{"compound": "In5Ga3Se8", "space_group": "Pm", "system": "neutral Ga vacancy (site 1 of 3), 32-atom cell", "method": "rVV10", "remark": "doubtful: the moment doesn't fit the electron count, so bands are partly filled on this k-mesh", "net spin magnetisation per cell [Bohr magnetons]": 0.572, "max. atomic spin moment m_s [Bohr magnetons]": 0.068}
{"compound": "Cs2KIrH6", "space_group": "Fm-3m", "system": "(110) surface, 6.2 Å film", "method": "DFT-LDA", "EA [eV]": 1.65}
{"compound": "(11-20) HfCuNS surface", "space_group": "R-3m", "system": "9.0 Å thick film", "method": "HSE12", "theoretical band-gap energy [eV]": 2.28}
{"compound": "WCr", "space_group": "Pm-3m", "method": "TPSS", "DOS within ~0.4 eV of E_F [states/eV per atom]": 0.539}
{"compound": "GaCoFeTi", "space_group": "F-43m", "system": "neutral iron vacancy defect, pure-element reservoirs, 32-atom supercell", "method": "HSE", "remark": "doubtful: it includes the strain energy of another functional's geometry", "E_f [eV]": 1.00}
{"compound": "Ti2Ni", "space_group": "Fd-3m", "system": "Mg substituting for Ti (14-fold site), 1 in 16", "method": "HSE", "substitutional energy [eV]": 0.37}
{"compound": "(110) VCsSe3 surface", "space_group": "C222_1", "system": "6.5 Å thick film", "method": "HISS", "IP [eV]": 4.28}
{"compound": "chalcopyrite GaLiTe2", "method": "DFT-LDA", "formation energy from the elements [eV/atom]": -0.59}